Calculated properties

Pd13Cu3 (Amm2), neutral vacant Cu site (Va_{Cu}) (next to 1 Cu and 11 Pd), cell size N_atoms = 32 by SOGGA → density of states within about 0.4 eV of the Fermi level 1.512 states/eV per atom
CaNiCN(100) surface (P4/nmm), film thickness 6.8 Å by TM (remark: doubtful: the average over energy may be far from the value at the Fermi level itself, and can even change the other way) → density of states within about 0.2 eV of the Fermi level 0.438 states/eV per atom
Ba2NiP (R3m), neutral vacant Ba site (Va_{Ba}) (site 2 of 2), cell size N_atoms = 28 by DFT (r2SCAN) → density of states within about 0.4 eV of the Fermi level 0.607 states/eV per atom
La2Ag3Cu2 (C2/m), In dopant on an Ag site (In_{Ag}) (11-fold site), substitution level 1/12 by DFT (r2SCAN) → density of states within about 0.4 eV of the Fermi level 0.576 states/eV per atom
Au5Cu (P-62m), Ag dopant on an Au site (Ag_{Au}) (next to 9 Au and 3 Cu), substitution level 1/30 by r2SCAN-L → density of states within about 0.4 eV of the Fermi level 0.317 states/eV per atom
LuTaO4 (C2/m) by MS1 → calculated smallest direct gap 4.567 eV
YbCuAl2 (C2/m), Hf dopant on an Yb site (Hf_{Yb}) (20-fold site), substitution level 1/9 by DFT (r2SCAN) → substitution energy 1.0 eV
Zr2TiMoC4 (P-1) by HISS → density of states within about 0.4 eV of the Fermi level 0.246 states/eV per atom
Nb4B2SnGe(11-20) surface (P-6m2), film thickness 8.2 Å by hybrid DFT (HSE06) → work function 3.9 eV
MoVC2(10-10) surface (P-3m1), film thickness 7.4 Å by DFT (r2SCAN) → mean distance to the nearest neighbour 2.065 Å, distance between the film's outermost nuclei 6.170 Å, shortest distance between two atoms 1.986 Å
Mg2HgZnS4(11-20) surface (P3m1), film thickness 9.9 Å by DFT-PBEsol → ionization energy 5.9 eV
Cd3S2Te (P63mc), neutral Cd antisite on the Te site (Cd_{Te}), cell size N_atoms = 48 by hybrid DFT (HSE06) (remark: doubtful: the moment doesn't fit the electron count, so bands are partly filled on this k-mesh) → net spin moment of the cell 1.5 μB, largest spin moment on one atom 0.134 μB
MgCdSTe (Pmc21) by MACE-MPA-0 (machine-learned potential) → formation energy -0.8 eV/atom
Mg2Au4Sn (C2/m), Ag dopant on an Au site (Ag_{Au}) (next to 8 Au and 6 Mg), substitution level 1/24 by hybrid DFT (HSE06) → substitution energy 0.1 eV
Pd2NiGe4(10-11) surface (R-3m), film thickness 9.9 Å by DFT-PBEsol → density of states within about 0.2 eV of the Fermi level 0.454 states/eV per atom
Ba2ZnIn3Ga4 (P-4m2), neutral Ga vacancy (site 1 of 3), 30-atom cell by hybrid DFT (HSE06) → density of states within about 0.4 eV of the Fermi level 0.306 states/eV per atom
Nb3MoRu2, film, in (010) orientation,, ~13 Å slab cut parallel to {110} of the cubic parent structure, with Rh occupying the outermost Ru sites by DFT (r2SCAN) → calculated band gap 0.0 eV
TiNb2C(10-10) surface (P63/mmc), film thickness 13.3 Å by r2SCAN+SOC (remark: doubtful: it includes the strain energy of another functional's geometry) → surface energy 2.6 J/m2
LiTaCoAl (F-43m), (110) surface, 4.2 Å film by TASK → work function 3.0 eV
PdIn2 (I4/mcm), (100) surface, 6.5 Å film by DFT (r2SCAN) → work function 4.1 eV
Rb2TiF5 (Immm) by DFT (r2SCAN) → largest spin moment on one atom 0.781 μB
MoIr8(100) surface (I4/mmm), film thickness 8.1 Å by DFT (r2SCAN) → mean distance to the nearest neighbour 2.607 Å, distance between the film's outermost nuclei 6.605 Å, shortest distance between two atoms 2.571 Å
LiAuC2 (P-6m2), Cd substituting for Au, 1 in 12 by r2SCAN-L (remark: doubtful: it includes the strain energy of another functional's geometry) → substitution energy 0.6 eV
ZrTiO4 (Pmc21) by TASK → median energy of the optical transitions 7.793 eV
MgSc2Al9 (P4/mmm), neutral Sc-on-Mg antisite, 48-atom cell by r2SCAN+D3(BJ)-ATM → density of states within about 0.4 eV of the Fermi level 0.336 states/eV per atom
Al4N3P (P3m1), Se dopant on a P site (Se_{P}), substitution level 1/4 by DFT-PBEsol → density of states within about 0.4 eV of the Fermi level 0.128 states/eV per atom
Mg4Sn3(001) surface (Immm), film thickness 11.3 Å by DFT (r2SCAN) → work function 3.5 eV
GaCl (C2/m), 2D sheet, 3-layer stack by DFT (LDA) → mean electron effective mass 0.50 m_e
GaAlPSb (Pm), neutral P vacancy (site 2 of 3), 24-atom cell, from the pure elements by DFT-PBEsol → formation energy 3.2 eV
Ir3Rh2 (I4/mmm), neutral vacant Rh site (Va_{Rh}), supercell size: 25 atoms, chemical potential limit: Rh-rich by hybrid DFT (HSE06) (remark: doubtful: it includes the strain energy of another functional's geometry) → formation energy 2.3 eV
CuBiMo2O8 (P1) by DD-PBE0 → calculated widest gap near the Fermi level 1.700 eV, calculated gap between filled and empty levels 1.700 eV
CuBC4N4 (P-43m), Pb substituting for Cu, 1 in 4 by DFT (r2SCAN) → net spin moment of the cell 1 μB, largest spin moment on one atom 0.188 μB